## AlN(0001) with 3/4 ML NH2 and 1/4 ML NH3 on the top-layer Al atoms, reaction N-H* + Ru(EtCp)(dmpd) → N-Ru(EtCp)* + Hdmpd (Ru(EtCp)(dmpd) = (2,4-dimethylpentadienyl)(ethylcyclopentadienyl)ruthenium), supercell area of 1.00 nm²
optB88-vdW//r2SCAN+rVV10 results
remark: not checked against measurements; the polar slab has an unscreened field
reaction energy from the separated reactants to the separated products: 0.27 eV

## the reaction Mo(NH2)(CO)4* → Mo(NH2)(CO)3* + CO* on Mo/N-terminated β-Mo2N(001)
RPBE//rev-vdW-DF2 results
remark: this method puts whole depositions too far uphill
reaction energy for separately adsorbed reactants and products: -0.03 eV